- bare monoclinic-phase HfO2 (-111) substrate, Cl atom (in Cl2P; bonded to P, and to Hf of the surface; one of 2 alike) of reacted PCl3 (split into Cl2P (on Hf and O) and Cl (on Hf)), surface concentration Γ = 0.76 nm⁻²: PBEsol ΔSCF on r2SCAN+rVV10 geometries (remark: not checked against measurements; other products may be lower) Cl 2p3/2 core-electron binding energy shift (ΔCEBE) relative to Cl bound to P in an isolated PCl3 molecule -1.49 eV